Computed values

With r2SCAN meta-GGA, we obtain for a Zn atom (bonded to 4 O; 3.93 Å from the defect) at an O vacancy holding two H (charge +2; as one H on metal and a hydroxyl; the missing O was bonded to 1 In and 3 Zn; nearest metals In at 1.9 Å, Zn at 2.2 Å, Zn at 2.2 Å, Zn at 2.3 Å and In at 3.3 Å) in a-In-Zn-O (cation ratio In:Zn = 1:3) (remark: such values missed their lab check; a learned potential made the glass) a ⁶⁷Zn quadrupole coupling C_Q (eQV_zz/h) of 16.2 MHz and a ηQ of 0.41.

With r2SCAN meta-GGA, we obtain for a Zn atom (bonded to 4 O; 3.22 Å from the defect) at interstitial H (charge -1; as a hydroxyl; nearest metals Ga at 2.5 Å, Ga at 2.5 Å, Ga at 2.6 Å, Ga at 3.0 Å and Ga at 3.1 Å) in a-Ga-Zn-O (cation ratio Ga:Zn = 2:1) (remark: such values missed their lab check; a learned potential made the glass; metals trap two of the electrons; includes a lasting rearrangement of the glass) a ⁶⁷Zn quadrupole coupling C_Q (eQV_zz/h) of -27.4 MHz and a ηQ of 0.68.